First-principles data

Task: estimate the HSE12s result for CsRb2As (Fm-3m) (remark: without LO-TO splitting).
Answer: highest optical phonon frequency at Γ 85 1/cm

Task: estimate the PET-OMat-S (machine-learned potential) result for Nb5Hf (C2/m, no. 12) (uniaxial [100] strain of -0.5%) (remark: without LO-TO splitting).
Answer: highest optical phonon frequency at Γ 189 1/cm

Task: estimate the HSEsol+SOC result for Ta2NbRu (P4/mmm, no. 123) (-2.25% (100) biaxial strain) (remark: without LO-TO splitting).
Answer: highest optical phonon frequency at Γ 278 1/cm

Q: What does BEEF-vdW give for GaAlWO6 (P-31c) (remark: without LO-TO splitting)?
A: The highest optical phonon frequency at Γ is 786 1/cm.